Simulation summary

transition-state theory on ωB97M-V//r2SCAN+rVV10 gives the reaction N-H* + N-SiH(NMe2)2* → (N)2SiH(NMe2)* + HNMe2 (later ligand exchange; following N-H* + SiH(NMe2)3 → N-SiH(NMe2)2* + HNMe2; the grafted Si is bonded to one NH of the surface) on β-Si3N4(0001) with 6.0 NH2 and 6.0 NH per nm² (1.50 nm² cell) (remark: r2SCAN+rVV10 missed its lab check on barriers; a lower path may exist; may be largely strain) a log10 of the rate constant in s⁻¹ at 100 °C of -20.6, a log10 of the rate constant in s⁻¹ at 200 °C of -13.7, a log10 of the rate constant in s⁻¹ at 300 °C of -9.2 and a log10 of the rate constant in s⁻¹ at 400 °C of -6.1. harmonic transition-state theory on optB88-vdW//rev-vdW-DF2 gives the reaction AlCpCl2* → AlCpCl* + Cl* on Al/Ir-terminated IrAl(110) (remark: the same calculation in rev-vdW-DF2 missed its lab check on barriers; the saddle has no imaginary mode on a rigid slab) a 200 °C forward rate constant, log10(k/s⁻¹) of 8.2, a 300 °C forward rate constant, log10(k/s⁻¹) of 8.9, a 400 °C forward rate constant, log10(k/s⁻¹) of 9.5, a log10 of the site-normalized backward rate constant in s⁻¹ at unit coverages, 300 °C of 9.0 and a log10 of the reactive uptake coefficient per gas-surface collision at T = 300 °C of 0.0. r2SCAN+SOC + Boltzmann transport with a constant relaxation time predicts that Sc3OsC4 [C2/m, #12] (r2SCAN-relaxed structure, b < c < a) (remark: the same calculation in r2SCAN missed its lab check on Hall coefficients for a constant mean free path; may not be converged; so anisotropic that a polycrystal's value can lie far from the mean) has a 295 K ordinary Hall coeff. (low field, avg. over directions, − for electrons, + for holes) of 6.73 ×10⁻¹⁰ m³/C. ωB97M-V/SMD//B3LYP-D4 predicts that the cleavage of the SiF-Si backbond by OH⁻ in water at a corner of the H-capped Si10 cage model of Si(111) (associative pathway, 3 additional explicit waters, etchant concentration 1 mol/L) (remark: this method missed its lab check; no saddle was found, so a constrained structure stands in for it) has a Gibbs energy change from the separated reactants to transition state 2 (Si–Si bond scission) at 25 °C of 0.0 kJ/mol. PBEsol + dilute-defect thermodynamics with r2SCAN vibrations gives interstitial Al in Al2La [Fd-3m] (in an open site, not as a dumbbell, lowest such form found) (remark: not checked against measurements) a log10 ceq (per lattice site) at 400 °C, stoichiometric composition of -23.3, a log₁₀ of the thermal-equilibrium defect concentration per lattice site at 400 °C for an 0.2 at.% Al excess of -20.5 and a log₁₀ of the thermal-equilibrium defect concentration per lattice site at 400 °C for an 0.2 at.% La excess of -26.7. rev-vdW-DF2 gives SiI(CH3)3* → Si(CH3)3* + I* on Cu(111) (remark: not checked against measurements) an energy of reaction with all species adsorbed separately of -0.65 eV. DFT (LDA) predicts that monoclinic (P21/c) ZrO2 with N on 3.12% of the anion sites and compensating vacancies on 1.56% of the O sites (clamped to the polar phase's (001) plane at -2% biaxial strain, in its own lowest orientation, Zr32O61N2 cell) (remark: not checked against measurements) has an average clamped static dielectric constant of 18.5, a static κ normal to the film at fixed strain, long axis out-of-plane, 2-fold axis in-plane of 16.1, an average ion-clamped dielectric constant ε∞ of 5.42, a lowest principal low-frequency permittivity at constant strain, electronic plus ionic of 15.9, an ε2^S (static, ε1^S ≤ ε2^S ≤ ε3^S, principal values) of 19.5 and a largest principal static dielectric constant at fixed strain of 20.2. r2SCAN + T-matrix and Boltzmann transport gives phosphorus incorporated on the arsenic sublattice (P_As) in cubic boron arsenide (uncharged defects, concentration 1×10^20 cm^-3) (remark: this method missed its lab check) an avg. phonon-defect scattering rate (ΔIFC only, f = 1.5 THz) of 0.0018 ns⁻¹, an avg. phonon-defect scattering rate (ΔIFC only, f = 2 THz) of 0.0068 ns⁻¹, an avg. phonon-defect scattering rate (ΔIFC only, f = 3 THz) of 0.060 ns⁻¹, an avg. phonon-defect scattering rate (ΔIFC only, f = 4 THz) of 0.46 ns⁻¹, an avg. phonon-defect scattering rate (ΔIFC only, f = 6 THz) of 3.4 ns⁻¹ and an avg. phonon-defect scattering rate (ΔIFC only, f = 8 THz) of 1.5 ns⁻¹. RPBE predicts that Cl at the Σ17 (530)[001] symmetric tilt grain boundary in bcc Mo (one solute atom per 0.87 nm²) (remark: only its sign in r2SCAN was checked against measurements) has a Rice-Wang change in work of separation per solute atom, solute left in its as-cleaved position (negative if embrittling) of -4.03 eV. DFT-r2SCAN predicts that Cu substituting for Au at the unstable stacking fault for 1/6[11-2] slip on (111) in gold [Fm-3m, #225] (remark: not checked against measurements) has a segregation energy at the site closest to the fault plane (negative = bound) of 0.049 eV, an E_seg at the most stable site near the fault, negative for binding of 0.001 eV and a change in fault energy per 1% of sites, estimated for a dilute random solid solution of 0.2 mJ/m². DFT-HSE06 predicts that the aluminum–hydrogen complex (Al_Ga–H_i) in gallium nitride (lowest-energy structure taken separately for each charge) (remark: not checked against measurements) has a relaxation volume in charge state +1 with the Fermi level at the valence band maximum of 5.0 Å³, a defect relaxation volume in charge state +1 at EF = E_CBM of 11.1 Å³, a gradient of formation energy against tensile biaxial strain, (001) plane, charge +1, p-type limit (EF at VBM) of -78 meV/%, a lowest slope of formation energy vs. tensile strain among defect orientations, uniaxial stress along [100], charge +1, Fermi level at the valence band maximum of -27 meV/% and an upper limit over orientations of the formation energy vs. tensile strain slope, uniaxial stress along [100], charge +1, Fermi energy at the valence band edge of -25 meV/%. DFT-HSE06 predicts that a phosphorus interstitial (P_i) in silicon (remark: a lower state may be missing; a charge may not be stable; this method missed its lab check) has a (0/+) CTL above the VBM of 0.58 eV, a (0/+) CTL below the CBM of 0.56 eV, a (-/0) CTL above the VBM of 0.73 eV and a (-/0) CTL below the CBM of 0.41 eV. ωB97X-D3(BJ) predicts that gaseous NClBr2 (name: dibromochloroamine) has a N–Cl distance of 1.730 angstrom, a N(center)–Br(ligand) distance of 1.891 angstrom, a Br–N–Br angle of 109 deg and a bond angle ∠(Br–N–Cl) of 109 deg. ωB97M(2) with measured sublimation enthalpies predicts that the reaction Ir(CH2CHCH2)(CO)3(g) + 1/2 H2(g) → Ir(s) + CH3CHCH2(g) + 3 CO(g) (remark: the same calculation in ωB97M-V missed its lab check) has a heat of reaction at 298 K (ΔH) of 1.40 eV. PBEsol on rescaled r2SCAN geometries predicts that a freestanding 0.72-nm-thick (100)-oriented thin film of nickel monoaluminide [Pm-3m, #221] (5 atomic planes, Al termination on each side, ordered Cl adsorption on the top surface at 6.1 atoms nm⁻², [011] transport at 300 K) (remark: not checked against measurements; for the clean film: a slightly lower magnetic state may exist) has a ballistic conductance relative to the clean film along the same crystal direction of 0.666. rev-vdW-DF2//r2SCAN+rVV10 predicts that the reaction OH* + HexSH → C6H13S* + H2O (HexSH = hexanethiol) on methylated amorphous SiO2 (a model of SiOCH), with 2.8 Si-CH3 and 1.4 OH per nm² (1.45 nm² cell) (remark: not checked against measurements; one patch of a glass that a learned potential made; the slab may have a lower form) has an E(adsorbed products) − E(separated reactants) of -0.08 eV, a ΔEr for non-interacting reactants going to non-interacting products of 0.25 eV and a product desorption energy of 0.33 eV. a collision-limit estimate on ωB97M(2)//PBE0-D3(BJ) with Lindemann falloff predicts that the gas-phase reaction Al(Me-amd)I2 → Al(Me-amd)I + I (Me-amd: N,N'-dimethylacetamidinate) (remark: not checked against measurements) has an upper bound on the rate constant as log10(k/s⁻¹), 300 °C, 100 Pa N2 of -16.1. PBEsol ΔSCF on r2SCAN+rVV10 geometries gives an N atom (bonded to 2 H and N) of intact adsorbed N2H4 on Ru(0001) fully covered with fcc-site H (surface concentration Γ = 0.99 nm⁻²) an EB(N 1s) (EF = 0, calibrated to one experimental line) of 399.75 eV. RPBE gives interstitial boron (B_i) diffusion in cobalt [P63/mmc, #194] (FM order, highest TS for 3D diffusion, CN(B–Co) = 3) (remark: rough, from a coarse k-mesh) a relaxation volume of 9.3 Å³. DFT-r2SCAN predicts that an In atom (bonded to 6 O; 3.56 Å from the defect) at an O vacancy (charge 0; the missing O was bonded to 3 In; nearest metals In at 1.6 Å, In at 2.0 Å, In at 2.3 Å, In at 3.6 Å and In at 3.6 Å) in amorphous indium zinc oxide with an atomic In:Zn ratio of 2:1 (remark: not checked against measurements; a learned potential made the glass; it may ionize in a larger cell; with the core hole its sign may differ) has an initial-state In 1s binding energy relative to the average for indium in the defect-free film of -0.28 eV and an initial-state contribution to the In 1s binding energy shift, referenced to the same atom with no defect present of 0.03 eV. PBE0-D3(BJ)//ωB97X-D3(BJ) gives dissociative ionization of gas-phase HfOCl by electron impact to give HfO⁺ + Cl + 2e⁻ (remark: not checked against measurements) a thermochemical threshold at 0 K of 12.15 eV. HSE06 on r2SCAN geometries predicts that an O atom (bonded to 2 In and 1 Ga at 1.84 to 2.12 Å) in amorphous In-Ga-Zn-O (In:Ga:Zn = 2:1:1) (defect-free, melt-quenched sample 7) (remark: such values missed their lab check; a learned potential made the glass) has a ¹⁷O quadrupolar coupling constant C_Q of 5.51 MHz. DFT-r2SCAN predicts that Be on Ga's site next to interstitial H in zinc-blende GaAs [F-43m] (charge 0, C3v symmetry) has a H-As bond distance at the defect in the 64-site cell with one k-point of 1.530 angstrom, a Be-H bond distance at the defect in the 64-site cell with one k-point of 1.736 angstrom and a total magnetic moment (spin contribution) of 0 μB. DFT-r2SCAN predicts that an O atom (bonded to 1 In, 1 Ga and 2 Zn at 1.83 to 2.42 Å) in low-density a-InGaZnO4 (ρ = 4.75 g/cm³) (defect-free, melt-quenched sample 7) (remark: such values missed their lab check; a learned potential made the glass) has a ¹⁷O quadrupolar coupling constant C_Q of -3.24 MHz and a η (EFG) of 0.38. ωB97M-V//ωB97X-D3(BJ) gives the gas-phase dissociation GeH2Et⁻ → GeHEt + H⁻ (remark: not checked against measurements) a dissociation energy D_0 of 3.03 eV. r2SCAN-D4//ωB97X-D3(BJ) predicts that the gas-phase dissociative ionization e⁻ + Nb(NtBu)(NEt2)2 → Nb(NtBu)(NEt2) + NEt2⁺ (rearranged) + 2 e⁻ (remark: not checked against measurements; a ground state's spin is unsure) has a thermochemical threshold at 0 K of 8.96 eV. DFT-r2SCAN predicts that the 90° Shockley partial dislocation in aluminum arsenide [F-43m, #216] (Burgers vector 1/6⟨112⟩, line along ⟨110⟩, glide plane (111), core structure: glide set, with the double-period reconstruction, dipole array with cores 20 Å apart) (remark: not checked against measurements) has a smallest bond angle in the aluminum-core dislocation structure of 92 deg, a maximum bond angle at the Al core of 136 deg, a minimum relative change in atomic Voronoi volume at the Al core, relative to bulk of -5.0 % and a max[(V_Voronoi − V_bulk)/V_bulk] over atoms at the Al core of 8.1 %. ωB97M-V//ωB97X-D3(BJ) predicts that gaseous GeCl2(SMe2) (name: dichloro(dimethyl sulfide)germanium) has a cation relaxation energy (E_relaxed − E_neutral geometry) of -0.55 eV. HSE06 on r2SCAN geometries gives K_i in amorphous La2O3 (charge state +1, EF at midgap, averaged over the lowest-energy site of each cell) (remark: not checked against measurements; a learned potential made the glass; the glass settled further in some cells) a solution energy relative to a free K atom of -1.87 eV. scalar-relativistic r2SCAN gives the Y–Ba pair (neutral atoms, isolated) (lowest state found, V(r)/(Z_1Z_2e²/4πε_0r)) (remark: not checked against measurements) a screening function of the repulsive pair potential at 0.35 Å of 0.0931, a screening function of the repulsive pair potential at 0.4 Å of 0.0729, a screening function of the repulsive pair potential at 0.45 Å of 0.0589, a screening function of the repulsive pair potential at 0.5 Å of 0.0486, a screening function of the repulsive pair potential at 0.6 Å of 0.0336 and a screening function of the repulsive pair potential at 0.7 Å of 0.0230. RPBE//rev-vdW-DF2 predicts that CH2NH2 adsorbed on N/Ti-terminated TiN(100) (remark: the same calculation in rev-vdW-DF2 missed its lab check) has a ΔEf (vs. CH4(g), NH3(g), H2(g)) of 1.65 eV. DFT-r2SCAN predicts that Au2TiAl [Fm-3m] (remark: not checked against measurements; the lattice has imaginary phonons at 295 K in one or more functionals) has a Ti s contribution to the projected density of states at the Fermi level of 3 %, a Ti p contribution to the projected density of states at the Fermi level of 1 %, a Ti-d fraction of the projected DOS at the Fermi energy of 66 %, an Al s contribution to the projected density of states at the Fermi level of 1 %, an Al p contribution to the projected density of states at the Fermi level of 12 % and an Au s contribution to the projected density of states at the Fermi level of 4 %.